Calculated properties

An O atom (neighbours Ga at 1.90 Å (which has 4 O), Ga at 2.02 Å (5 O), In at 2.04 Å (4 O); 3.97 Å from the defect) at an O vacancy (charge +2; the missing O was bonded to 3 Ga; nearest metals Ga at 2.1 Å, Ga at 2.4 Å, Ga at 2.5 Å, In at 3.2 Å and Ga at 3.3 Å) in amorphous In-Ga oxide (In:Ga = 1:2) was studied in LAK on r2SCAN geometries (remark: such values missed their lab check; a learned potential made the glass), where its ¹⁷O C_Q equals 5.92 MHz and its electric-field-gradient (EFG) asymmetry η equals 0.22.
The band of the bend of OH bonded to Si (mixed with the Si-O stretch of OH bonded to Si; motion of the slab's own bonds; the higher in wavenumber of 2 such; one mode per cell) at the reacting site before the step O-MoCl4* + H2O → O-MoCl3(OH)* + HCl (earlier: MoCl5 binds at O-H and loses Cl as HCl) on α-cristobalite SiO₂(101) surface with 4.9 single silanol groups per nm² (1.6 nm² cell) was studied in r2SCAN+rVV10, where its participation of the named motion in the band equals 58 %.
Within LAK with a full core hole on r2SCAN geometries, an O atom (neighbours Ga at 1.86 Å (which has 4 O), In at 2.06 Å (5 O), In at 2.15 Å (5 O)) in a-InGaZnO (In:Ga:Zn = 1:4:1) (defect-free, quenched sample 1, 1 eV broadening, energy scale calibrated to ZnO's measured peak) (remark: such values missed their lab check; a learned potential made the glass) is found to have an O K-edge XANES onset energy at σ = 0.25 Mb of 531.98 eV, an intensity-weighted mean energy of the O K-edge absorption (528–548 eV) of 538.60 eV, an O K-edge NEXAFS peak position (1st of 3) of 533.5 eV, an absorption peak position E_peak at the O K edge (peak 2 of 3) of 536.5 eV and an O K-edge XAS peak energy E_peak (3rd of 3) of 547.2 eV.
Within optB86b-vdW on r2SCAN geometries, Ir migration by the vacancy mechanism in Ta2N (space group P-31m) (on Ta's site, paired with a vacancy of Ta) (remark: not checked against measurements) is found to have a binding energy of the solute–vacancy pair (positive values mean binding) of 0.36 eV.
A vacancy of O next to interstitial H in HfZrO4 (space group Pc) (on the O site with 1 Hf + 2 Zr neighbours at a mean 2.11 Å, net spin 0 μB at charge -1 and 1 μB at charge -2, in a metastable form at charge -1) was studied in DD-r2SCAN, where its total mass-weighted distortion ΔQ (-1/-2) equals 3.20 amu^½ Å and its maximum displacement of any atom between the q = -1 and q = -2 geometries equals 0.24 Å.
Co diffusion along the coincidence interface of Ru(0001) with Si-terminated 3C-SiC(111) (matched at 4:3 surface cells, rotated by 30°, SiC strained by 1.4% and 1.4%) was studied in RPBE (remark: the same calculation in r2SCAN missed its lab check; an idealized interface), where its segregation energy relative to the most stable site in bulk Ru (negative = favourable) equals -0.26 eV.
Within CCSD(T)//ωB97X-D3(BJ), the protolytic elimination of H₂ from SiH₂Cl₂ + CH₃SH to form SiHCl₂SCH₃ in the gas phase is found to have an enthalpy change of the reaction at 298 K of -51.9 kJ mol⁻¹.
Within ωB97M-V/SMD//B3LYP-D4, the first intermediate in the aqueous cleavage of the Ge-Si bond of Ge(OH)₃-SiH₃ (a cluster model of SiGe) by water (helped by NH₃) (3 further explicit waters, etchant at 1 mol/L, associative path; at this point: adduct) is found to have a Wiberg bond index of the Ge–Si bond to the leaving group of 0.90, a net atomic charge of the germanium centre from intrinsic atomic orbitals of 1.31 e and an IAO charge q(Si) of the leaving atom of 0.36 e.
P_Sb substitutional defect at a 30° Shockley partial with Ga core in gallium(III) antimonide (space group F4̄3m) (Burgers vector 1/6⟨112⟩, line along ⟨110⟩, glide plane (111), core structure: glide set, with its core atoms paired along the line, one defect per 17.3 Å of line) was studied in HSE06 on r2SCAN geometries (remark: the same calculation in r2SCAN missed its lab check in Si; an electronic state is unsure), where its defect–dislocation binding energy for q = 0, positive for attraction equals 0.20 eV.
Within r2SCAN meta-GGA, a Ga atom (bonded to 6 O; to 5 O without the defect; 2.62 Å from the defect) at interstitial H (charge +1; as a hydroxyl; nearest metals Ga at 2.3 Å, Ga at 2.5 Å, Ga at 2.6 Å, Ga at 3.0 Å and Ga at 3.2 Å) in amorphous In-Ga-O with In:Ga = 1:5 (remark: not checked against measurements; a learned potential made the glass; without the cell's charged background, about 0.2 eV higher per unit of positive charge; with the core hole its sign may differ) is found to have an initial-state Ga 1s core-level shift (CLS) from the mean Ga binding energy in the defect-free film of -0.24 eV and a Ga 1s BE shift (initial state only, same atom, defective minus pristine) of 0.22 eV.
Within r2SCAN+rVV10, tetragonal (P42/nmc) HfO2 with Mg on 3.12% of the cation sites and Nb on 6.25% of the cation sites (stress-free, one quasi-random Hf29Nb2MgO64 cell) is found to have a unit-cell volume per cation site of 32.95 Å^3.
Rh_{Si} in trimolybdenum silicide (space group Pm3̄n) was studied in optB86b-vdW on r2SCAN geometries (remark: not checked against measurements), where its solution energy of Rh relative to bulk Rh and bulk Si equals 1.19 eV.
Within RPBE//rev-vdW-DF2, SiH₂Cl₂* → SiHCl₂* + H* on Ni/Si-terminated NiSi(111) with 0.6 iPr-dad per nm² (1.54 nm² cell, iPr-dad: 1,4-diisopropyl-1,4-diazabutadiene) (remark: not checked against measurements) is found to have a surface reaction energy ΔE, each adsorbate in its own cell of -1.12 eV.
Within optB88-vdW//rev-vdW-DF2, splitting of chemisorbed SiF₂I into adsorbed SiF₂ and an iodine adatom on Si-terminated Mo₅Si₃(110) (remark: not checked against measurements) is found to have a surface reaction energy ΔE, each adsorbate in its own cell of -1.02 eV.
Within dielectric-dependent r2SCAN hybrid on r2SCAN geometries, Hf interstitial at the 90° Shockley partial dislocation in elemental silicon (space group Fd3̄m) (Burgers vector 1/6⟨112⟩, line along ⟨110⟩, glide plane (111), core structure: glide set, with the double-period reconstruction, one defect per 15.4 Å of line) (remark: the same calculation in r2SCAN missed its lab check) is found to have a defect–dislocation binding energy for q = +1, positive for attraction of 0.93 eV.
The reaction HF(g) → HF(surface, split or whole) on rearranged surface-fluorinated wz-ZnO(101̄0) slab bearing F, with HF adsorbed at an areal density of 4.5 nm⁻² (1.34 nm² cell) was studied in r2SCAN+rVV10 (remark: not checked against measurements; a rebuilt layer, which a real surface needn't reach), where its integral reaction energy at this coverage, averaged from zero coverage equals -1.19 eV and its interval-averaged reaction energy (coverage from 3.0/nm² to the current coverage) equals -1.48 eV.
A surface Ta atom (bonded to 5 N, and to C of the adsorbate; 0.5 Å below the adsorbate-free surface's top heavy atom; one of 2 alike) beside intact adsorbed Ru(EtCp)2 on clean c-TaN(100) with a distorted structure (coverage 0.65 per nm²) was studied in RPBE ΔSCF on r2SCAN+rVV10 geometries (remark: its lab check passed, but had no case like this; the thin slab distorts; the surface is metastable, as it has a lower form; a lower magnetic state wasn't used; partly dissociated, with a bond stretched by over 18%; the slab is probably too thin, so it may be 0.4 eV off; a bond of the surface opens), where its Ta 4f7/2 chemical shift referenced to the substrate's own Ta 4f7/2 line equals -0.16 eV.
Within r2SCAN+rVV10, Sb_4 on Ru(0001) with 1 ML of H in fcc hollows (lowest form found, unreacted with the surface) (remark: this method missed its lab check) is found to have a binding energy per atom relative to free atoms (positive = bound) of 3.23 eV and a binding energy relative to separate adsorbed clusters of 2 and 2 atoms (positive if bound) of -0.44 eV.
The loosely packed step along the [112̄] direction on the (111) facet of cobalt disilicide (fluorite structure, unreconstructed, terrace ending in a whole Si-Co-Si layer, one layer high, from the vicinal (597) surface with terraces 13.2 Å wide, third lowest-energy edge termination in PBEsol at midway chemical potentials, whose least coordinated atom is Co with 4 neighbours, with 1 fewer Si atom per period than the crystal and its terraces would have) was studied in r2SCAN+rVV10 on rescaled PBEsol geometries (remark: this method missed its lab check), where its ledge energy per edge period with μ at the mean of its pure-element bounds equals 2244 meV, its formation energy per unit length of step edge (chemical potentials centered between the pure-element bounds) equals 345.2 meV/Å, its step energy per repeat unit under Co-rich conditions (Δμ_Co = 0 relative to elemental Co) equals 1920 meV and its step energy per repeat unit under Si-rich conditions (Δμ_Si = 0 relative to elemental Si) equals 2568 meV.
Zn2SnO4 (P4122) with In on 12.5% of the Zn sites (3.1×10²¹ cm⁻³) (periodic array of neutral dopants, site beside 4 O, at the undoped r2SCAN lattice, site symmetry 2, no spin-orbit coupling) was studied in TASK on r2SCAN geometries (remark: not checked against measurements; another form is close in energy, and other methods may prefer it; the Fermi level is uncertain), where its Fermi level relative to the conduction band minimum equals 1.812 eV.
Within ωB97M-V/SMD//B3LYP-D4, the aqueous cleavage of the Sn-O bond of Sn(CH3)(OH)2-OSn(OH)2CH3 (a cluster model of a tin-oxo resist) by HO2⁻ (keeping its O-O bond) (3 further explicit waters, etchant at 1 mol/L, a path on which the metal first binds the new group) (remark: this method missed its lab check; a lower path may exist; the metal has fewer neighbors than in many solids, so may react far more easily than its film; the metal may hold too few waters; ωB97M-V's barriers on metals are below measured ones; forms with a further bridge, which can be much lower, were left out) is found to have a per-bond log10 TST rate (rate in s⁻¹) for 1 M etchant at T = 25 °C of 6.7.
Within HSE06 on r2SCAN geometries, the recoil ejection of AlF2 from the surface of AlN(0001), with three F for every four top Al atoms (kick along the outward normal to the group AlF2 as a whole with ligands that it shared with its neighbours, which has 3 Al-N and 2 F-Al bonds to the surface and whose Al lies 1.69 Å below the highest atom, 1.00 nm² cell at 0 K) (remark: not checked against measurements) is found to have a ΔE for removal of neutral AlF₂ to infinity (all atoms frozen) of 13.84 eV.
Within r2SCAN meta-GGA, Pb_i in a-SiN:H ([H] = 20 at.%) (charge +1, mean over cells' lowest sites) (remark: this method missed its lab check; the glass is a bond-switching model; the guest binds to a flaw of the glass in some cells) is found to have a separation of the lead atom from its closest neighbor of 2.56 Å.
O_i in the interfacial region of Al₂O₃ on Si(001) (1.9 Å into the Si from interface 2, the lower (001) face of Si against Al2O3, bonded to 2 Si at charge 0, bonded to 2 Si at charge -2) was studied in HSE06 hybrid DFT (remark: one site in one model; one charge is only metastable; its rebonding leaves an atom further out short of a bond; its depth differs with its charge; this method missed its lab check; includes rebonding), where its mass-weighted distortion ΔQ (0/-1) equals 16.7 amu^½ Å.